Calculated properties

## LaMgPd₂Al [I4̄m2]
r2SCAN meta-GGA results
rigidity modulus: 19.1 GPa
E: 53.5 GPa
Poisson ratio: 0.40
mass density: 6.51 g cm⁻³
bulk modulus of elasticity: 87.9 GPa
elastic anisotropy index Aᵁ: 0.11

## NbRuSi [Ima2]
r2SCAN meta-GGA results
rigidity modulus: 96.5 GPa
E: 256 GPa
Poisson ratio: 0.32
mass density: 8.40 g cm⁻³
bulk modulus of elasticity: 241 GPa
elastic anisotropy index Aᵁ: 0.83

## CrTi₃S₈ [R3̄m]
r²SCAN+rVV10 results
rigidity modulus: 17.2 GPa
E: 44.9 GPa
Poisson ratio: 0.31
mass density: 3.23 g cm⁻³
bulk modulus of elasticity: 30.1 GPa
elastic anisotropy index Aᵁ: 10

## MnNiSb₂ [P3̄m1]
r2SCAN meta-GGA results
rigidity modulus: 40.8 GPa
E: 104 GPa
Poisson ratio: 0.28
mass density: 7.69 g cm⁻³
bulk modulus of elasticity: 78.0 GPa
elastic anisotropy index Aᵁ: 0.31

## Sr2CaS3 [P-3m1]
r²SCAN+rVV10 results
rigidity modulus: 38.1 GPa
E: 93.5 GPa
Poisson ratio: 0.23
mass density: 3.35 g cm⁻³
bulk modulus of elasticity: 57.0 GPa
elastic anisotropy index Aᵁ: 0.47

## melilite-type Er₂Be₂GeO₇
r2SCAN meta-GGA results
rigidity modulus: 90.6 GPa
E: 231 GPa
Poisson ratio: 0.28
mass density: 6.99 g cm⁻³
bulk modulus of elasticity: 171 GPa
elastic anisotropy index Aᵁ: 0.14

## KGaH3BP2O10 [C2/c]
r2SCAN meta-GGA results
rigidity modulus: 44.1 GPa
E: 109 GPa
Poisson ratio: 0.23
mass density: 3.10 g cm⁻³
bulk modulus of elasticity: 65.0 GPa
elastic anisotropy index Aᵁ: 0.43

## NdAg₂Si₂ [I4/mmm]
r2SCAN meta-GGA results
rigidity modulus: 61.4 GPa
E: 154 GPa
Poisson ratio: 0.25
mass density: 7.23 g cm⁻³
bulk modulus of elasticity: 102 GPa
elastic anisotropy index Aᵁ: 0.18